Simulation summary

Task: estimate the DFT (r2SCAN) result for a neutral C self-interstitial in tetragonal Nb₂WCrC₂ (niobium tungsten chromium carbide) [P4mm] (cell size N_atoms = 24).
Answer: near-Fermi-level density of states (DOS, window half-width ≈ 0.4 eV) 0.484 states/eV per atom

Q: What does DFT-PBEsol give for Ga incorporated on the Al sublattice (GaAl) (site 3 of 4) in tetragonal intermetallic Ru<sub>4</sub>Cu<sub>3</sub>Al<sub>7</sub> [P4/mmm] (Ga doping level: 14.3%)?
A: The near-Fermi-level density of states (DOS, window half-width ≈ 0.4 eV) is 0.364 states/eV per atom.

Q: What does hybrid DFT (HSE06) give for the (010) monoclinic Bi<sub>3</sub>SeS<sub>3</sub> surface [P2<sub>1</sub>/m] (3.8 Å thick film)?
A: The work function Φ is 4.57 eV.

Task: estimate the DD-r²SCANH result for Ti incorporated on the Al sublattice (TiAl) in monoclinic strontium aluminum phosphide Sr<sub>3</sub>Al<sub>2</sub>P<sub>4</sub> [C2/c] (Ti doping level: 25%) (remark: doubtful).
Answer: computed max. energy gap near E<sub>F</sub> 1.128 eV

Q: What does DFT (r2SCAN) give for a neutral interstitial H atom (H<sub>i</sub>) in rock-salt ytterbium phosphide (supercell size: 32 atoms)?
A: The maximum host-atom displacement is 0.063 angstrom.

Q: What does DFT (r2SCAN) give for monoclinic Ni<sub>3</sub>Sb<sub>2</sub>As<sub>2</sub> [P2<sub>1</sub>/c]?
A: The unit-cell parameter a is 6.144 angstrom, the lattice parameter b is 6.388 angstrom and the c is 6.338 angstrom.

Q: What does HSEsol give for the (010) surface of BaCaZn [C2/m] (8.9 Å film)?
A: The near-Fermi-level density of states (DOS, window half-width ≈ 0.2 eV) is 0.819 states/eV per atom.

Task: estimate the DFT (LDA) result for the (100) facet of tetragonal CsCuBr<sub>3</sub> (cesium copper tribromide) [I4/mmm] (11.0 Å thick film) (remark: doubtful).
Answer: work function Φ 6.08 eV

Q: What does hybrid DFT (HSE06) give for the (100) surface of CaRhSi [P4/nmm] (14.3 Å film)?
A: The work function Φ is 3.52 eV.

Q: What does hybrid DFT (HSE06) give for orthorhombic zirconium copper phosphide Zr<sub>3</sub>CuP [Cmcm]?
A: The mean atomic volume is 19.6 Å³ per atom.

Q: What does DFT-PBEsol give for the neutral In vacancy (VIn) (site 1 of 2) in orthorhombic scandium indium aluminum nitride Sc<sub>3</sub>In<sub>2</sub>AlN<sub>6</sub> [Pmm2] (supercell size: 48 atoms) (remark: doubtful: the moment doesn't fit the electron count, so bands are partly filled on this k-mesh)?
A: The total magnetization of the cell is 0.601 μ_B and the maximum site-projected spin moment is 0.040 μ_B.

Task: estimate the LAK result for the (001) tetragonal Rb<sub>4</sub>OBr<sub>2</sub> surface [I4/mmm] (8.5 Å thick film).
Answer: CBM depth below vacuum 1.32 eV

Q: What does DFT (r2SCAN) give for the neutral Sr vacancy (VSr) in monoclinic Sr<sub>2</sub>FeNbO<sub>6</sub> (strontium iron niobate) [P2<sub>1</sub>/c] (supercell size: 40 atoms) (remark: not the ground state; doubtful)?
A: The total magnetization of the cell is 18 μ_B and the maximum site-projected spin moment is 3.824 μ_B.

Task: estimate the r²SCAN+rVV10 result for Co incorporated on the Ir sublattice (CoIr) in orthorhombic Ir<sub>2</sub>S<sub>3</sub> (iridium(III) sulfide) [Pbcn] (on 1 of 16 sublattice sites).
Answer: energy of substitution 0.11 eV

Task: estimate the r²SCAN+D3(BJ) result for the (100) tetragonal ordered Mg<sub>0.25</sub>Cd<sub>0.25</sub>Zn<sub>0.5</sub>O surface [I-4m2] (11.1 Å thick film).
Answer: ionization potential 4.62 eV

Q: What does hybrid DFT (HSE06) give for the (101) surface of La6Sn3O2 [I4/mmm] (4.8 Å film)?
A: The near-Fermi-level density of states (DOS, window half-width ≈ 0.2 eV) is 0.802 states/eV per atom.

Q: What does DFT (r2SCAN) give for Hg2Zn3SeTe4 [R3m] (remark: doubtful: the gap is so narrow that the bands may be crossed or inverted)?
A: The computed energy gap is 0.11 eV.

Task: estimate the DFT-PBEsol result for monoclinic intermetallic Ni<sub>2</sub>Cu [C2/c].
Answer: minimum atomic pair distance r<sub>min</sub> 2.451 angstrom

Q: What does SOGGA give for Nb incorporated on the Ti sublattice (NbTi) in MoSi2-type Ti<sub>2</sub>Pd [I4/mmm] (on 1 of 18 sublattice sites) (remark: doubtful: it includes the strain energy of another functional's geometry)?
A: The energy of substitution is 0.60 eV.

Q: What does optB88-vdW give for tetragonal intermetallic Ti<sub>4</sub>AgZn [P4/mmm]?
A: The near-Fermi-level density of states (DOS, window half-width ≈ 0.4 eV) is 0.881 states/eV per atom.

Task: estimate the optB88-vdW result for the neutral Cd vacancy (VCd) in cubic perovskite cesium cadmium chloride (vs. pure elements, 40 atoms/cell).
Answer: E<sub>f</sub> 4.77 eV

Q: What does hybrid DFT (HSE06) give for Mo2Si3C5 [Cm]?
A: The near-Fermi-level density of states (DOS, window half-width ≈ 0.4 eV) is 0.189 states/eV per atom.

Q: What does hybrid DFT (HSE06) give for the (11-20) trigonal ordered CaAuP<sub>0.5</sub>Sb<sub>0.5</sub> surface [P3m1] (8.9 Å thick film)?
A: The CBM depth below vacuum is 2.97 eV.

Q: What does HISS give for triclinic In<sub>2</sub>NAs [P1]?
A: The computed E<sub>LUMO</sub> − E<sub>HOMO</sub> is 0.032 eV.